Simulation summary

Formula & Space group & Case & Theory & Remark & Result \\
\hline
wurtzite zinc sulphide & - & (0001)-plane biaxial strain: +2% & PET-OMat-S+D3(BJ) (machine-learned potential) & - & E(ε) − E(0) 6.892 meV atom⁻¹; average in-plane stress (σ$_{xx}$ + σ$_{yy}$)/2 (tensile > 0) 2.869 GPa \\
Al$_2$GaP$_2$Sb & P3m1 & +2% [0001] uniaxial strain & LDA & - & E(ε) − E(0) 3.759 meV atom⁻¹; σ$_{uniaxial}$ (tensile > 0) 2.694 GPa \\
zinc-blende aluminum arsenide & F$\bar{4}$3m & (110) biaxial strain, ε$_∥$ = -2.4%, ε$_⊥$ = 0 & PET-OMat-S (machine-learned potential) & - & E(ε) − E(0) 14.45 meV atom⁻¹; average in-plane stress (σ$_{xx}$ + σ$_{yy}$)/2 (tensile > 0) -4.303 GPa \\
hexagonal diamond Si & P63/mmc & +1% uniaxial strain along [11-20] & r²SCAN & - & E(ε) − E(0) 1.127 meV atom⁻¹; σ$_{uniaxial}$ (tensile > 0) 1.796 GPa \\
calcium acetylide & I4/mmm & (100)-plane biaxial strain: +1.6% & optB88-vdW & - & E(ε) − E(0) 4.234 meV atom⁻¹; average in-plane stress (σ$_{xx}$ + σ$_{yy}$)/2 (tensile > 0) 2.665 GPa \\
magnesium germanium nitride & P3m1 & (0001)-plane biaxial strain: -3% & PET-OMAD-S (machine-learned potential) & - & E(ε) − E(0) 23.27 meV atom⁻¹; average in-plane stress (σ$_{xx}$ + σ$_{yy}$)/2 (tensile > 0) -10.95 GPa \\
3C-silicon carbide & - & ε = +2.4% along [110], all other strain components zero & EDIP (force field) & - & E(ε) − E(0) 7.906 meV atom⁻¹; σ$_{uniaxial}$ (tensile > 0) 9.991 GPa \\
marcasite iron(II) disulfide & - & +3% [001] uniaxial strain & GGA-PBEsol & - & E(ε) − E(0) 9.941 meV atom⁻¹; σ$_{uniaxial}$ (tensile > 0) 8.271 GPa \\
wurtzite ZnTe & P63mc & -3.6% biaxial strain in the (0001) plane & PET-MAD-S 1.6 (machine-learned potential) & - & E(ε) − E(0) 25.30 meV atom⁻¹; average in-plane stress (σ$_{xx}$ + σ$_{yy}$)/2 (tensile > 0) -4.159 GPa \\
famatinite Cu$_3$S$_4$Sb & - & [110]–[001] shear strain: +0.75% & PET-MAD-S 1.6 (machine-learned potential) & - & E(ε) − E(0) 0.171 meV atom⁻¹; shear component of the stress tensor 0.348 GPa \\
NaCl-type calcium telluride & - & (001)-plane biaxial strain: +1% & PET-OMat-S (machine-learned potential) & - & E(ε) − E(0) 1.812 meV atom⁻¹; average in-plane stress (σ$_{xx}$ + σ$_{yy}$)/2 (tensile > 0) 0.862 GPa \\
beta-tin & I4$_1$/amd & (001) biaxial strain, ε$_∥$ = +2.4%, ε$_⊥$ = 0 & GGA-PBEsol & doubtful & E(ε) − E(0) 11.23 meV atom⁻¹ \\